DFT results

According to DFT-r2SCAN, Ti8Bi2Sb (space group C2/m) has a resistivity times mean free path along worst axis of 81.2 ×10⁻¹⁶ Ω m². According to DFT-HSE06, Nd3IrO7 (space group Pm) (remark: 4f levels left out) has a calculated least direct gap of 1.45 eV. According to r2SCAN+U, potassium chromium trifluoride (KCrF3) (space group C2/m) has a bulk over shear modulus of 2.80, a longitudinal sound speed of 4.92 km/s, a transverse sound speed of 2.42 km/s, a mean sound speed of 2.72 km/s, a Debye temperature of 331 K and a minimum lattice thermal conductivity of 0.91 W/(m K). According to DFT-r2SCAN, BaSrSi (space group Pnma) has a mean Bader basin volume (Ba) of 31.8 Å³, a mean Bader basin volume (Sr) of 24.7 Å³ and a mean Bader basin volume (Si) of 52.5 Å³. According to DFT-r2SCAN, YIrC2 (space group Amm2) has a wavelength (dip in reflectance) of 470 nm and a reflectance (dip in reflectance) of 31 %. According to r2SCAN + spin-orbit coupling, Na3Sr3TcO8 (space group R-3m) has a valence spin splitting of 0.00 meV, a valence spin splitting coefficient α of 0.00 eV Å, a conduction split off energy of 0.15 eV, a conduction spin splitting of 0.00 meV and a conduction spin splitting coefficient α of 0.00 eV Å. At the DFT-r2SCAN level, HfZrTiAg (space group P4mm) shows an electrons per atom (filled shells, Ag 4d) of 9.7 and a band centre from the Fermi level (filled shells, Ag 4d) of -5.40 eV. At the r2SCAN+rVV10 level, Ag3VSe2S2 (space group Cmm2) shows a hole mass (along c) of 0.78 m_e, a hole mass (along b) of 0.80 m_e and a hole mass (along a) of 0.84 m_e. According to DFT-r2SCAN, BaPaMoO6 (space group P-31c) has an effective density of valence states at 300 K of 8.5e+20 per cm³, a distance to the next valence band of its spin of 0.00 eV and a distance to the valence top of the other spin of 2.51 eV. At the r2SCAN+U+rVV10 level, LiNi3Cl8 (space group C2/m) shows a magnetisation of 0.25 T and a spin polarisation at Fermi level of 100 %. At the DFT-r2SCAN level, Ta5Ru6Ga (space group Immm) shows a nearest neighbours (Ru–Ga) of 2.63 Å and a nearest neighbours (Ta–Ru) of 2.64 Å. According to r2SCAN + spin-orbit coupling, CsSrBr2Cl (space group P4/mmm) has a valence spin splitting of 0.00 meV, a valence spin splitting coefficient α of 0.00 eV Å, a conduction spin splitting of 0.00 meV and a conduction spin splitting coefficient α of 0.00 eV Å.